Simulation summary

diffusion of the Si vacancy along the Σ5 (310)[001] symmetric tilt grain boundary in fluorite CoSi2 by PBEsol (remark: not checked against measurements) → ΔEm ([001]) 1.63 eV, ΔEm ([1-30]) 1.97 eV, migration barrier along the easiest direction, referenced to bulk -0.10 eV, migration barrier in the easiest direction minus the bulk's, plus the segregation energy -1.66 eV
the aqueous cleavage of the Si-C bond of Si(CH3)3-CH3 (a cluster model of a low-k organosilicate) by HF2⁻, 3 further explicit waters, etchant at 1 mol/L, direct path with no adduct by LC-ωPBE-D3(BJ)/SMD//B3LYP-D4 (remark: this method missed its lab check) → relative Gibbs energy of the pre-reactive complex (25 °C, separated reactants as zero) 31.3 kJ/mol, Gibbs energy of the transition state relative to the separated reactants (Si-F forms, Si-C breaks and H transfer, 25 °C) 185.4 kJ/mol, product-complex free energy at 25 °C, referenced to the free reactants -60.9 kJ/mol
In-Ga-Zn oxide (amorphous, 1:3:2 metal atomic ratio), interstitial H (charge 0; as H on metal; nearest metals Zn at 1.8 Å, Ga at 2.4 Å, Ga at 2.6 Å, Ga at 3.1 Å and Ga at 3.3 Å) by LAK on r2SCAN geometries (remark: not checked against measurements; a learned potential made the glass; this form is never the stable one in HSE06) → standard deviation of the complete electron paramagnetic resonance line shape from hyperfine coupling to indium, gallium and hydrogen nuclei 19.5 mT, overall ESR hyperfine broadening from In, Ga and H nuclei (standard deviation σ, single dominant nucleus excluded) 2.5 mT, spin PR (fraction of the ~170-atom supercell) 0.029
bare C54-TiSi2(001), As atom (in AsH2; bonded to 2 H, and to Si and Ti of the surface) of reacted AsH3 (split into AsH2 (on Si and Ti) and H (on Si and Ti)), coverage 0.64 per nm² by r2SCAN ΔSCF on r2SCAN+rVV10 geometries (remark: not checked against measurements; the thin slab distorts; the surface is metastable, as it has a lower form; other products may be lower) → As 3d5/2 binding energy shift relative to As bonded to 3 H in gas-phase AsH3, with the work function of the adsorbate-free surface added -3.36 eV, arsenic 3d5/2 chemical shift (initial-state part, relative to arsenic bonded to 3 H in AsH3 vapour, after adding the work function of the surface without adsorbates) 0.25 eV, As 3d5/2 binding-energy shift due to final-state effects, relative to arsenic bonded to 3 hydrogen atoms in gaseous AsH3, after adding the work function of the surface without adsorbates -3.61 eV
gas-phase dissociative ionization e⁻ + SiMe2Et → SiMeEt⁺ + CH3 + 2 e⁻ by B2GP-PLYP-D3(BJ)//ωB97X-D3(BJ) (remark: not checked against measurements) → Eth (thermochemical, 0 K) 10.20 eV
In-Ga-Zn oxide (amorphous, 2:1:1 metal atomic ratio), O atom (bonded to 1 Ga and 2 Zn; 2.59 Å from the defect) at interstitial H (charge -1; as a hydroxyl; nearest metals Zn at 2.1 Å, Zn at 2.3 Å, Ga at 2.3 Å, In at 2.7 Å and In at 3.0 Å) by HSE06 on r2SCAN geometries (remark: such values missed their lab check; a learned potential made the glass; it may ionize in a larger cell; metals trap two of the electrons, and in HSE06 such forms are almost never as stable as charge +1; the sign means little, as η is near 1) → oxygen-17 quadrupolar coupling C_Q 4.85 MHz
wurtzite ZnO with 8.33% Mn on the cation sublattice, zero stress, one Zn44Mn4O48 special quasirandom structure (SQS) by HSE06 (remark: this method missed its lab check) → calculated Eg (counting any defect levels) 1.6 eV
reaction RuO(PhEt)* → Ru(PhEt)* + O* on Ru(10-15), PhEt: ethylbenzene by harmonic transition-state theory on RPBE//rev-vdW-DF2 (remark: the barrier may be too low, as DFT didn't follow the whole path) → log10(kf/s⁻¹) at 200 °C 9.4, log10(kf/s⁻¹) at 300 °C 10.0, log10(kf/s⁻¹) at 400 °C 10.5, base-10 logarithm of the per-site reverse rate constant in s⁻¹ at 300 °C and unit coverages 4.5
anatase TiO2 in I41/amd, Br on O's site by HSE06 + a hydrogenic model with r2SCAN's band mass (remark: the host's gap is unsure; this method missed its lab check) → transition level ε(0/1+) measured from the VBM 3.68 eV, transition level ε(0/1+) measured down from the CBM 0.00 eV
K adatom on porous free-standing graphene lacking one six-atom ring, with 6 in-plane N atoms taking the place of the rim atoms, in its adsorbed configuration by r2SCAN+rVV10 (remark: this method missed its lab check) → d⊥ from the sheet mid-plane 0.00 angstrom
gas-phase dissociation Ge(O)H2⁺ → GeH2⁺ (as loosely held pieces) + O by ωB97M-V//ωB97X-D3(BJ) (remark: not checked against measurements; unsure, as CCSD(T) disagrees; the ion is at best metastable) → energy change on dissociation at 0 K 3.41 eV
gaseous BBr3(py), name: tribromo(pyridine)boron by ωB97X-D3(BJ) → Hirshfeld charge of the boron atom 0.04 e, minimum Hirshfeld charge on a single Br atom -0.16 e, most positive Br net atomic charge by Hirshfeld partitioning -0.14 e, Hirshfeld charge on the pyridine ligand 0.42 e
hydroxylated monoclinic ZrO2(-111) surface (4.5 bridging OH/nm²), N atom (in C7H12NOZr; bonded to 2 C and Zr, and to Zr of the surface) of the adsorbed product of the step O-Zr(C5H5)(NMe2)2* + H2O → O-Zr(C5H5)(NMe2)(OH)* + HNMe2 (earlier: ZrCp(NMe2)3 binds at O-H and loses NMe2 as HNMe2), areal coverage of 0.75 per square nanometer by r2SCAN ΔSCF on r2SCAN+rVV10 geometries (remark: not checked against measurements; the product may have lower forms) → ΔBE(N 1s) relative to N bound to 2 C and Zr in CpZr(NMe2)3 vapor -0.27 eV, initial-state part of the N 1s shift (relative to N bonded to 2 C and Zr in gaseous ZrCp(NMe2)3) 0.72 eV, final-state (screening) part of the N 1s shift (relative to N bonded to 2 C and Zr in gaseous ZrCp(NMe2)3) -0.99 eV
a regular Si-Si bond near the interface of Si4O5N2 on Si(001), 1.0 Å into the Si from interface 1, total charge +1, reaction: among the atoms of Si-H-Si, a step that breaks Si-H and Si-H and forms Si-Si and O-H by r2SCAN + transition-state theory with a kT/h prefactor (remark: one path at one site in one model; a more direct path may be much lower; the products have a lower arrangement; not checked against measurements) → common logarithm of the zero-point-corrected back-reaction rate in s⁻¹ at 125 °C 8.1, common logarithm of the zero-point-corrected back-reaction rate in s⁻¹ at 400 °C 10.3
wurtzite ZnO with 8.33% Ca on the cation sublattice, zero stress, one Zn44Ca4O48 special quasirandom structure (SQS) by r2SCAN (remark: the same calculation in r2SCAN+rVV10 missed its lab check) → high-frequency dielectric constant perpendicular to the c axis 4.16, high-frequency relative permittivity ε∞ along c 4.22
2H-MoTe2, B atom occupying a Te lattice site (B_Te) by DD-RSH-CAM → zero-phonon energy for electron capture at a centre of charge 0 0.78 eV, relaxation energy for electron capture in charge state 0 0.13 eV, average phonon energy for electron capture in charge state 0 43 meV, lower limit of the Huang-Rhys parameter for electron capture at q = 0 2.9, classical activation energy for non-radiative electron capture by a centre of charge 0 0.84 eV, luminescence band maximum for radiative capture of an electron by the defect with charge 0 0.65 eV